Within SevenNet-l3i5 (machine-learned potential), Ti2FePt (space group P4/mmm) (remark: doubtful: it relaxed to a cell whose proportions differ from the given one's by over 8%) is found to have a bulk modulus of 162 GPa.
Within PET-OMat-S (machine-learned potential), In2Se (space group Fmm2) (at 3 GPa) (remark: doubtful: it relaxed to a cell whose proportions differ from the given one's by over 8%) is found to have a volume of 26.0 Å³/atom.
AuAsS (space group Pca2_1) (+3% biaxial strain in (001), no Poisson relaxation) was studied in r2SCAN+D3(BJ) (remark: doubtful: two programs disagree under rev-vdW-DF2), where its energy relative to the unstrained cell equals 14.04 meV/atom.
TiTaCo (space group Fmmm) (ε_biax = +3% in the (010) plane) was studied in PBEsol, where its density of states within about 0.2 eV of the Fermi level equals 1.163 states/eV per atom, its energy relative to the unstrained cell equals 19.30 meV/atom and its mean in-plane stress, positive in tension equals 7.069 GPa.
Mn5CoNi (space group R3m) (ε_biax = +2% in the (0001) plane) was studied in r2SCAN, where its calculated band gap equals 0.00 eV.
Within r2SCAN+rVV10, ZnSnGePAs (space group P1) is found to have a volume of 21.7 Å³/atom.
Within r2SCAN, NaCl-type lanthanum monosulphide (in the ThS lattice) (remark: doubtful) is found to have a mean Fermi velocity of 7.782 10⁵ m/s.
Within HSE06, ordered Cs2AuAs0.5P0.5 (space group Amm2) ([100] axis strained uniaxially by -0.8%) is found to have a calculated smallest direct gap of 1.488 eV and a hole mass (harmonic mean over directions) of 0.927 m_e.
CaPb2Te3 (space group I4/mmm) was studied in MS2, where its calculated smallest direct gap equals 1.123 eV.
Within PBEsol, V8Ru3Pd (space group P4/mmm) is found to have a density of states within about 0.4 eV of the Fermi level of 1.025 states/eV per atom, a spin polarisation near the Fermi level of 2.35 %, a shear modulus (Hill average) of 83.69 GPa, a Young's modulus (Hill average) of 224.8 GPa, an elastic constant C11 of 366.2 GPa and an elastic constant C12 of 189.3 GPa.
NaZrPO5 (space group C2/c) (ε_biax = +3.6% in the (001) plane) was studied in r2SCAN, where its longest distance from P to its first shell of neighbours equals 1.549 Å and its strain normal to the (001) plane equals -2.573 %.
Ti2ZnO (space group Cmcm) was studied in PBEsol, where its density of states within about 0.2 eV of the Fermi level equals 0.718 states/eV per atom.
InAl3As3P (space group Amm2) was studied in r2SCAN, where its mean electron mass equals 0.33 m_e.
Rb2LiBiF6 (space group Fm-3m) was studied in PET-MAD-S 1.6+D3(BJ) (machine-learned potential), where its energy of formation equals -2.92 eV/atom.
IrCo2AgAl4 (space group C2) was studied in MACE-MPA-0 (machine-learned potential), where its energy of formation equals -0.48 eV/atom.
Zr2NiGeSi (space group C2/m) (+2.4% biaxial strain in (001), no Poisson relaxation) was studied in SevenNet-l3i5 (machine-learned potential), where its energy relative to the unstrained cell equals 18.79 meV/atom and its mean in-plane stress, positive in tension equals 7.127 GPa.